Computed values

When a Si-on-Ga substitution neighboring a Ca-on-Ga substitution in wurtzite gallium(III) nitride (charge +1, spin 1/2, about C1 symmetry, nucleus: Ga with 4 N at 1.92 to 1.98 Å, 1.98 Å from the atom with the most spin) is calculated with DD-PBE0 on HSE06 geometries, the e²qQ/h for ⁶⁹Ga is 24.1 MHz and the net spin within the atom's Voronoi cell is -0.005 electrons.
We ran RPBE on r2SCAN+rVV10 geometries on a polar Pca2_1 Hf₀.₅Zr₀.₅O₂(111) slab between the (0001) faces of two ruthenium electrodes shorted together (6 cation planes thick, ordered alloy, hcp Ru strained to fit the film, abrupt single-domain model, polarization counted from cubic fluorite, with V in place of all the outermost cations and 1/2 O added for each outermost cation at its top interface, polarized toward the top interface) (remark: not checked against measurements; sensitive to spin; the film became distorted at an interface) and found that its out-of-plane electric field in the film (negative when opposite to the polarization) is 4.9 MV/cm.
We ran rev-vdW-DF2 on SiH₂I₂* → SiHI₂* + H* on Cl-precovered, Si-terminated NiSi₂(111) (8.7 Cl/nm²) (supercell area of 1.15 nm²) (remark: the surface itself rearranges; the layer rearranges into a higher form than its reference, and a lower one may exist) and found that its Si-H separation at the saddle point for the dissociating bond is 2.20 angstrom, its magnitude of the imaginary frequency at the transition state in the rigid-slab approximation is 976 1/cm, its net adsorbate charge at the transition state from Bader analysis is -0.22 e and its ZPE correction to the forward barrier is -0.09 eV.
When the gas-phase ligand exchange Ru(C2H5)Cp(CO)2 + SiH(CH3)3 → RuHCp(CO)2 + Si(CH2CH3)(CH3)3 is calculated with ωB97M-V//ωB97X-D3(BJ) (remark: not checked against measurements), the ΔHr(T = 298 K) is -69.6 kJ/mol, the Gibbs free energy of reaction at 100 °C and 1 bar is -74.1 kJ/mol, the Gibbs free energy of reaction at 200 °C and 1 bar is -75.2 kJ/mol, the Gibbs free energy of reaction at 300 °C and 1 bar is -76.4 kJ/mol and the Gibbs free energy of reaction at 400 °C and 1 bar is -77.6 kJ/mol.
We ran r2SCAN with semicore states on an O atom (bonded to 3 In and 1 Zn at 2.04 to 2.30 Å) in a-In–Ga–Zn–O with cation ratio In:Ga:Zn = 3:2:1 (no defects, quench #3) (remark: such values missed their lab check; a learned potential made the glass) and found that its ¹⁷O C_Q is -2.28 MHz.
We ran optB88-vdW on rev-vdW-DF2 geometries on an ordered monolayer of the carboxylic acid C8H8O2 (R-COOH → RCOO* + ½ H2, R = benzyl) on clean TiN(100) (1-molecule cell, 3.74 molecules/nm²) (remark: not checked against measurements; noisy by about 0.05 eV) and found that its work function of the unfunctionalized surface is 3.20 eV.
When CH₃F adsorbed on the Si-terminated HfSi(210) surface (b < c < a) is calculated with rev-vdW-DF2 (remark: this method missed its lab check), the adsorption energy, with more negative values meaning stronger binding is -0.61 eV and the formation energy w.r.t. CH₄(g) + HF(g) + H₂(g) is 0.50 eV.
We ran HSE on a vacancy on the B sublattice neighboring a C-on-N substitution in h-boron nitride (at the measured lattice, charge -1, spin 1/2, about C1 symmetry, nucleus: N with 3 B at 1.44 to 1.47 Å, 2.79 Å from the atom with the most spin) (remark: a lower, rearranged state exists) and found that its l = 1 component of the spin population in the atom's PAW sphere is 0.020 electrons.
We ran r²SCAN on an O atom (bonded to 4 Zn; 3.28 Å from the defect) at interstitial H (charge -1; as H on metal; nearest metals Zn at 1.7 Å, Zn at 1.8 Å, Zn at 2.9 Å, Zn at 2.9 Å and In at 3.1 Å) in a-In–Ga–Zn–O with cation ratio In:Ga:Zn = 5:1:6 (remark: such values missed their lab check; a learned potential made the glass; usually not the lowest form at this charge) and found that its ¹⁷O C_Q is -2.12 MHz and its quadrupolar asymmetry is 0.77.
When a vacancy on the Ga sublattice neighboring a Sn-on-Ga substitution in InGaZnO₄ (IGZO) (P2/m) (no cation disorder, net spin moment 1 μB in charge state +1 and 2 μB in charge state 0, charge state +1 being a metastable configuration) is calculated with DD-r2SCAN (remark: may be a broken-symmetry spin state; one charge is never the lowest (negative U); the spin is unsure; such values missed their lab check), the Eem for electron capture at q = +1 (vertical, if radiative) is 1.57 eV, the vertical optical transition energy for electron ionization at q = 0 is 3.86 eV, the vertical luminescence energy for valence-band hole capture, initial defect charge 0 is 0.22 eV and the vertical absorption energy for exciting a valence band electron to the defect at charge +1 is 2.52 eV.
When a vacancy on the P sublattice neighboring a S-on-P substitution in cubic indium(III) phosphide (F4̄3m) (charge +1, spin 1/2, about C1 symmetry, nucleus: P with 4 In at 2.54 to 2.56 Å, 2.56 Å from the atom with the most spin) is calculated with DD-PBE0 on HSE06 geometries (remark: this charge is never the stable one), the net spin within the atom's Voronoi cell is 0.076 electrons.
When free-standing h-BN monolayer with one B vacancy and one Ta adatom, at 2% biaxial tensile strain is calculated with rev-vdW-DF2 on r2SCAN+rVV10 geometries (remark: not checked against measurements; assumes that the spin changes freely; leaving the opening costs more), the Eb for penetration through the sheet, from the landing site is 0.56 eV.